Fm-3m HfO2(111) on I-42d AgGaTe2(101)
functional: r²SCAN+rVV10
work of separation: 0.42 J/m²
shortest distance across: 1.91 Å
interface dipole: -0.33 eV

β-Ag2MoO4(110)/orthorhombic Ca2SnO4(101) interface
functional: r²SCAN+rVV10
work of separation: 1.56 J/m²
shortest distance across: 2.09 Å
interface dipole: 0.77 eV

cubic ZrN(100)/trigonal La2O3(0001) interface
functional: r²SCAN+rVV10
remark: this method failed a lab check: work of separation
work of separation: 1.70 J/m²

orthorhombic Ca2Sn(100)/orthorhombic Sr2Si(100) interface
functional: r²SCAN+rVV10
work of separation: 1.49 J/m²
shortest distance across: 3.13 Å
interface dipole: 0.75 eV

SiC(110) [F-43m]/orthorhombic BaTiO3(100) interface
functional: r²SCAN+rVV10
work of separation: 2.48 J/m²
shortest distance across: 1.68 Å
interface dipole: 1.81 eV

cubic SrN2O6(110)/trigonal Si3N4(10-10) interface
functional: r²SCAN+rVV10
work of separation: 1.20 J/m²
shortest distance across: 1.70 Å
interface dipole: 0.40 eV

R-3m MgCN2(01-12) on P-3m1 Sm2O2Se(01-11)
functional: r²SCAN+rVV10
work of separation: 0.60 J/m²
shortest distance across: 2.02 Å
interface dipole: -0.35 eV

tetragonal LaCuOSe(102)/tetragonal Si3Ge(110) [diamond structure (100)] interface
functional: r²SCAN+rVV10
work of separation: 1.07 J/m²
shortest distance across: 1.67 Å
interface dipole: -1.20 eV

cubic RuAl(110)/A-type Nd2O3(0001) interface
functional: r²SCAN+rVV10
remark: this method failed a lab check: work of separation
work of separation: 1.38 J/m²

hexagonal Ta4AlC3(0001)/monoclinic Ta2Te3(20-1) interface
functional: r²SCAN+rVV10
work of separation: 1.62 J/m²
shortest distance across: 2.68 Å
contact potential: 0.09 eV

cubic TiRu(110)/trigonal Ta2C(0001) interface
functional: r²SCAN+rVV10
work of separation: 5.49 J/m²
shortest distance across: 2.66 Å
contact potential: -0.44 eV

cubic FeSi(100)/cubic GeTe(100) interface
functional: r²SCAN+rVV10
work of separation: 2.12 J/m²
shortest distance across: 2.43 Å
interface dipole: 0.15 eV